DFT results

InGaZnO4 in a low-density amorphous state at 5.24 g/cm³, O atom (of a hydroxyl; neighbours Zn at 2.01 Å (which has 4 O), Zn at 2.10 Å (4 O), Zn at 2.19 Å (4 O); H at 0.988 Å; 0.99 Å from the defect) at interstitial H (charge -1; as a hydroxyl; nearest metals Zn at 2.4 Å, Zn at 2.5 Å, Zn at 2.6 Å, In at 3.1 Å and Ga at 3.3 Å) / LAK ΔSCF on r2SCAN geometries (remark: a learned potential made the glass; metals trap two of the electrons, and in HSE06 such forms are almost never as stable as charge +1; includes a lasting rearrangement of the glass; without the cell's charged background, about 0.2 eV higher per unit of positive charge) / O 1s binding energy relative to the average for oxygen in the defect-free film 1.06 eV
α-Al2O3, chlorine–hydrogen complex (Cl_O–H_i), charge 0, atom: O with 3 Al at 1.83 to 1.92 Å, 2.7 Å from the defect / PBEsol ΔSCF on r2SCAN geometries (remark: such values missed their lab check) / change in oxygen 1s binding energy from its perfect-crystal value -0.50 eV
amorphous indium-gallium oxide (1:1 In:Ga), O atom (neighbours Ga at 1.99 Å (which has 4 O), In at 2.06 Å (5 O), In at 2.18 Å (6 O), In at 2.22 Å (7 O); 2.48 Å from the defect) at interstitial H (charge -1; as H on metal; nearest metals Ga at 1.7 Å, In at 2.0 Å, In at 2.7 Å, Ga at 3.0 Å and In at 3.6 Å) / HSE06 ΔSCF on r2SCAN geometries (remark: not checked against measurements; a learned potential made the glass; usually not the lowest form at this charge; without the cell's charged background, about 0.2 eV higher per unit of positive charge) / O 1s binding energy relative to the average for oxygen in the defect-free film -0.26 eV
hydroxyl-covered monoclinic HfO2(-111) with OH densities of 2.3 nm⁻² (terminal) and 2.3 nm⁻² (bridging), O atom (in C9H17HfN2O3; bonded to O and C; one of 2 alike) of the adsorbed product of the step O-Hf(C5H5)(NMe2)2* + O3 → O-Hf(NMe2)2(C5H5O3)* (earlier: HfCp(NMe2)3 binds at O-H and loses NMe2 as HNMe2), 0.76 nm⁻² coverage / r2SCAN ΔSCF on r2SCAN+rVV10 geometries (remark: not checked against measurements; the product may have lower forms; less sure, as electrons probably drifted into a level that the hole pulls down) / O 1s core-level shift with respect to O bound to another O in gaseous O3 -3.34 eV / final-state contribution to the O 1s core-level shift relative to O bonded to O in gas-phase O3 -2.00 eV
SiO2/Si(001) stack, O atom (bonded to 2 Si at 1.64 to 1.66 Å with an angle of 134°; 2.7 Å from the defect's centre; 3.1 Å into the amorphous SiO2 from the interface) at an O vacancy (charge 0; 5.3 Å into the amorphous SiO2 from the interface) in a stack / PBEsol ΔSCF on HSE06 geometries (remark: atoms' shifts narrowly missed their lab check; one small model of the interface) / O 1s BE shift (reference: mean peak position inside the amorphous SiO2, defect absent) -0.49 eV / initial-state contribution to the O 1s core-level shift relative to the mean line position inside defect-free amorphous SiO2 -0.06 eV / final-state shift ΔE_FS(O 1s) vs. the mean line inside a-SiO2 without the defect -0.43 eV
bixbyite In2O3, chlorine dopant on an oxygen site, charge +1, atom: O with 4 In at 2.08 to 2.24 Å, 4.3 Å from the defect / r2SCAN ΔSCF (remark: such values missed their lab check) / change in oxygen 1s binding energy from its perfect-crystal value 0.63 eV / initial-state contribution to the O 1s core-level shift relative to the perfect crystal 0.57 eV / core-hole screening component of the oxygen 1s XPS chemical shift vs. the defect-free crystal 0.06 eV
CH3-functionalized a-SiO2 with 4.1 Si-CH3 sites per nm², O atom (in a molecule with no bond to the surface; bonded to C and Si; one of 3 alike) of intact adsorbed SiPh(OMe)3, 0.69 nm⁻² coverage / r2SCAN ΔSCF on r2SCAN+rVV10 geometries (remark: not checked against measurements; one small patch, and a learned potential made the glass) / core-level O 1s binding-energy shift (relative to O bonded to C and Si in gaseous SiPh(OMe)3) -0.79 eV / initial-state part of the O 1s shift (relative to O bonded to C and Si in gaseous SiPh(OMe)3) -0.09 eV / final-state (screening) part of the O 1s shift (relative to O bonded to C and Si in gaseous SiPh(OMe)3) -0.70 eV
amorphous indium-gallium oxide (1:2 In:Ga), O atom (neighbours Ga at 1.85 Å (which has 5 O), Ga at 1.93 Å (4 O), In at 2.09 Å (6 O); 3.81 Å from the defect) at interstitial H (charge -1; as H on metal; nearest metals In at 1.8 Å, Ga at 1.9 Å, Ga at 3.2 Å, In at 3.3 Å and Ga at 3.7 Å) / LAK ΔSCF on r2SCAN geometries (remark: not checked against measurements; a learned potential made the glass; usually not the lowest form at this charge; without the cell's charged background, about 0.2 eV higher per unit of positive charge) / O 1s binding energy relative to the average for oxygen in the defect-free film -0.55 eV